the Sb adatom defect in free-standing monolayer phosphorene was studied in dielectric-dependent range-separated hybrid r2SCAN, where its lowest-energy charge state for a mid-gap Fermi level equals 0.00 e, its maximum stable defect charge q$_{max}$ equals 1 e and its lowest stable charge state equals -1 e.

Within HSE06 hybrid DFT, a Si$_{\mathrm{Mo}}$ center in 2H-MoS$_2$ is found to have a most positive thermodynamically stable charge state of 0.00 e and a minimum stable charge state of -2 e.

a single gas-phase pair of neutral N and Ga atoms (lowest state found, repulsive part of V(R), classical collision of moving Ga with stationary N, lab-frame projectile energy) was studied in scalar-relativistic r2SCAN (remark: not checked against measurements), where its nuclear contribution to the stopping cross section at 598 eV equals 365 eV Å², its nuclear contribution to the stopping cross section at 1793 eV equals 612 eV Å², its nuclear contribution to the stopping cross section at 5978 eV equals 983 eV Å² and its nuclear contribution to the stopping cross section at 17933 eV equals 1290 eV Å².

a single Cl atom on free-standing nanoporous graphene (one hexagon of six C atoms removed, 6 pore-edge atoms substituted by N) (activated complex for permeation) was studied in r2SCAN+rVV10, where its total magnetic moment μ$_{tot}$ (spin contribution) equals 1.2 μ_B.